First-principles data

| crystal | space group | case | theory | remark | result |
|---|---|---|---|---|---|
| In substituting for one Si atom at a depth of 5.1 Å in Si-terminated PtSi(011) | - | crystal axes b, a, c in order of increasing length | rev-vdW-DF2 | - | In height above the topmost atoms of the clean surface -5.09 Å; displacement Δr of In from its nominal lattice site 0.08 Å; nearest In–Pt separation 2.62 Å; nearest In–Si separation 2.97 Å; Bader effective charge of In 0.76 e; largest host-lattice atomic displacement u_max 0.23 Å |
| rutile TiO2 | - | (100) film strained 50% of the way to the lattice of MoO2, space group Pnnm | r2SCAN+rVV10 | not checked against measurements | normalised weight w_O at the valence band edge 0.93; normalised weight w_Ti at the valence band edge 0.07; Ti contribution to the conduction band minimum 0.94; O contribution to the conduction band minimum 0.06 |
| homogeneous gas-phase silylation step TiI4 + Si2Cl6 → Ti(SiCl3)I3 + SiCl3I | - | - | CCSD(T)//ωB97X-D3(BJ) | not checked against measurements | heat of reaction ΔH at 298 K 81.1 kJ/mol |
| a-SiO2 slab with 4.1 surface OH per nm² | - | reaction AsH3 → AsH2* + H* (with the H going to the surface's O, opening one of the surface's Si-O bonds), 1.45 nm² periodic slab, gas held at 10 Pa | transition-state theory on ωB97M-V//r2SCAN+rVV10 | r2SCAN+rVV10 missed its lab check on sticking probabilities; one patch of a glass that a learned potential made; the product can fall back, so it assumes a further step that takes 1 s; the slab has a lower form | log10(net TOF / s⁻¹) at 150 °C, without competing reactions -22.2; log10(net TOF / s⁻¹) at 250 °C, without competing reactions -18.8; log10(net TOF / s⁻¹) at 350 °C, without competing reactions -17.5; log10(net TOF / s⁻¹) at 450 °C, without competing reactions -16.5 |
| vapor-phase HCHO addition to MoO2Br2 producing Mo(HCOO)(OH)Br2 | - | - | PW6B95-D3(BJ)//ωB97X-D3(BJ) | not checked against measurements | heat of reaction ΔH at 298 K -52.1 kJ/mol |
| tetragonal P42/nmc HfO2 with Ce substituting 12.5% of the cations | - | lattice-matched to the polar phase's (111) plane under +2% biaxial strain, own minimum-energy orientation, cation disorder from a single Hf28Ce4O64 SQS | LDA | not checked against measurements; the tetragonal cell is distorted, and is tetragonal only on average | smallest pseudocubic lattice constant 5.081 Å; middle pseudocubic lattice parameter 5.109 Å; longest pseudocubic axis 5.182 Å |
| cubic Ga2RhLi | #225 | monocrystalline with (001) top facet, current flow along [110], zero surface specularity | r2SCAN + a Boltzmann size-effect model | not checked against measurements; its bulk resistivity comes from a calculation that missed its lab check | resistivity of a 5 nm wide square wire at 295 K 32.6 μΩ·cm; resistivity of a 10 nm wide square wire at 295 K 24.0 μΩ·cm; resistivity of a 20 nm wide square wire at 295 K 20.0 μΩ·cm |
| gaseous (1,5-cyclooctadiene)(ethylcyclopentadienyl)iridium (Ir(EtCp)(cod)) | - | Ir atom (bonded to 9 C), single molecule in vacuum | HSE06 ΔSCF on r2SCAN+rVV10 geometries | its lab check passed, but lacked some of these elements; less sure for a transition metal in a compound | core-level Ir 4f7/2 binding-energy shift (relative to Ir bonded to 6 O in gaseous Ir(acac)3) -1.07 eV |
| free-standing TiO2(101) thin film (rutile, P42/mnm, 6 cation layers) | - | under -2% biaxial strain, clean surfaces | one-shot HSE06 on r2SCAN+rVV10 orbitals and geometries | not checked against measurements; one-shot gaps come out too wide in this compound; the k-mesh can miss a band edge | EA (average of both surfaces) 3.71 eV; calculated bandgap energy (counting any surface states) 4.06 eV |
| P on the Al sublattice at the Σ9 (221)[1-10] symmetric tilt GB of CsCl-ordered RuAl | - | solute at its minimum-energy site, area per solute 0.80 nm² | r2SCAN | - | nearest Ru neighbor distance of the P solute 2.22 Å; nearest Al neighbor distance of the P solute 2.78 Å; net atomic charge of the P solute (Bader) -0.43 e; Voronoi volume VV of solute P 12.0 Å^3 |
| Σ11 (332)[1-10] symmetric tilt grain boundary in rock-salt MgO | - | - | PBEsol | not checked against measurements | grain-boundary energy, γGB 2.158 J/m2 |
| gaseous Ru(C6H6)(cod) | - | name: (benzene)(1,5-cyclooctadiene)ruthenium | ωB97M-V without VV10//ωB97X-D3(BJ) | not checked against measurements | mean electronic polarisability at zero frequency 27.4 Å^3 |
| AlF adsorbed on Mo(110) | - | - | optB88-vdW//rev-vdW-DF2 | the same calculation in rev-vdW-DF2 missed its lab check on binding energies | ΔG_ads (harmonic approximation, 200 °C, 10 Pa) -1.35 eV; ΔG_ads (harmonic approximation, 300 °C, 10 Pa) -1.12 eV; ΔG_ads (harmonic approximation, 400 °C, 10 Pa) -0.90 eV |
| free-standing (0001) film of 6 cation layers cut from layered hexagonal (P63/mmc) AlN | - | orientation given in the axes of a 3.3 × 3.3 × 4.1 Å cell, both faces clean | r2SCAN+rVV10 | not checked against measurements | cation layer 1–2 spacing (surface layer = 1, avg. of both sides) 2.002 Å; cation layer 2–3 spacing (surface layer = 1, avg. of both sides) 2.074 Å; cation layer 3–4 spacing (surface layer = 1, avg. of both sides) 2.060 Å |
| 2H-WS2 | P63/mmc | Cl on S's site next to a vacancy of S, 2H polytype, at the measured lattice, charge -1, atom: S with 3 W at 2.40 to 2.46 Å and 1 Cl at 3.10 Å, 3.1 Å from the defect | HSE06 ΔSCF on r2SCAN geometries | such values missed their lab check, which had only other elements | S 2p binding energy shift with respect to the pristine bulk -0.68 eV |
| Ir(111) slab with a p(2×2) array of O adatoms in threefold fcc positions (¼ monolayer) | - | surface Ir atom (bonded to O and 9 Ir, and to C and Co of the adsorbate; 1.1 Å below the adsorbate-free surface's top heavy atom) beside reacted CoCp(CO)2 (split into C6H5CoO (on Ir) and CO (on Ir)), θ = 0.98 nm⁻² | PBEsol ΔSCF on r2SCAN+rVV10 geometries | its lab check passed, but had no case like this; other products may be lower | Ir 4f7/2 BE (vs. EF, one-point calibration to experiment) 60.96 eV; ΔEB(Ir 4f7/2) relative to the substrate line 0.15 eV |
| the reaction CH3NCH2* → CH3NCH* + H* on Rh(111) | - | - | harmonic transition-state theory on r2SCAN+rVV10//rev-vdW-DF2 | the same calculation in rev-vdW-DF2 missed its lab check on barriers; the slab's lower magnetic state isn't used | log10(kf/s⁻¹) at 200 °C 10.7; log10(kf/s⁻¹) at 300 °C 11.2; log10(kf/s⁻¹) at 400 °C 11.5; log10(k_rev/s⁻¹) at 300 °C, per site at unit coverages 6.5; log10 γ at 300 °C, γ = reaction probability per gas-surface collision 0.0 |
| Cu2O(100) with bridging OH at an areal density of 5.6/nm², standing in for copper's native oxide | - | tricarbonyl(trimethylenemethane)ruthenium adsorbed on a full inhibitor layer of 3-hexyne (bound by hexyne + H* → C6H11*; 2.8 per nm²), less one molecule per cell,, supercell area of 1.43 nm² | transition-state theory on rev-vdW-DF2//r2SCAN+rVV10 | not checked against measurements; with estimated vibrations | Arrhenius activation energy for molecular desorption (250 °C) 0.55 eV; log10(k_des/s⁻¹) for molecular desorption at 150 °C 11.0; log10(k_des/s⁻¹) for molecular desorption at 250 °C 12.3; log10(k_des/s⁻¹) for molecular desorption at 350 °C 13.1 |
| GaN(0001) surface with 3/4 ML NH2 and 1/4 ML NH3 atop Ga, after substitution of F for 1.0 NH2 per nm² | - | reaction NH2(surface) + HF(g) → F(surface) + NH3(g), cell area 1.05 nm² | RPBE//r2SCAN+rVV10 | not checked against measurements; the polar slab has an unscreened field | mean energy of reaction for building up this coverage from zero -1.54 eV |
| Al(CH3CH(CH2)CH3)(Me-amd) adsorbed on Al/Co-terminated CoAl(110) | - | Me-amd: N,N'-dimethylacetamidinate | rev-vdW-DF2 | - | smallest bond length between Al of the adsorbate and Co of the surface 2.34 Å; shortest Al-Al bond length at the adsorbate/surface interface 2.93 Å; smallest bond length between N of the adsorbate and Co of the surface 2.19 Å; longest Al-C bond length in the adsorbate 2.44 Å; longest C–C bond in the adsorbed species 1.53 Å; longest Al-N bond length in the adsorbate 2.02 Å |
| cubic Ta | #229 | jump of one solute Cr atom into a neighboring Ta vacancy, migration path of 2.86 Å, initial-to-final site vector (0.5, 0.5, 0.5) in crystal coordinates | PBEsol + a wind-force scattering model | the same calculation in r2SCAN missed its lab check; the functionals differ widely; its sign is often wrong in transition metals | wind effective valence times resistivity, K, with the current parallel to the atomic jump (negative sign for a wind force along the electron flow) 92 μΩ·cm |
| the gas-phase dissociative electron attachment e⁻ + ZrCl3(OEt) → ZrCl3 + OEt⁻ | - | - | r2SCAN-D4//ωB97X-D3(BJ) | not checked against measurements | thermodynamic energy threshold E_thr at 0 K 3.33 eV |
| gaseous InS | - | name: indium monosulfide | ωB97M-V//ωB97X-D3(BJ) | - | S 3p character of the added electron's orbital in the geometry-optimised anion 51 %; In 5s character of the added electron's orbital in the geometry-optimised anion 22 %; In 5p character of the added electron's orbital in the geometry-optimised anion 20 %; contribution from outside the free atoms' occupied shells to the extra electron's orbital in the optimised anion 7 %; r_rms (added-electron orbital, anion at its optimized geometry) 2.2 Å |
| amorphous mixed oxide of indium, gallium and zinc in the atomic proportions 2:1:3 | - | O atom (neighbours Zn at 2.01 Å (which has 4 O), In at 2.18 Å (4 O), In at 2.22 Å (5 O), In at 2.25 Å (6 O); 3.3 Å from the defect) at an O vacancy (charge +1; the missing O was bonded to 2 In and 2 Zn; nearest metals Zn at 2.0 Å, In at 2.1 Å, In at 2.4 Å, Zn at 2.8 Å and In at 3.4 Å) | LAK on r2SCAN geometries | not checked against measurements; a learned potential made the glass; it may ionize in a larger cell; this form is never the stable one in HSE06 | Fermi contact coupling A_iso of ¹⁷O -115 MHz; ¹⁷O hyperfine coupling Axx (smallest-magnitude principal value) -105 MHz; ¹⁷O hyperfine tensor eigenvalue of second-largest magnitude -105 MHz; oxygen-17 principal hyperfine parameter A of largest magnitude -135 MHz |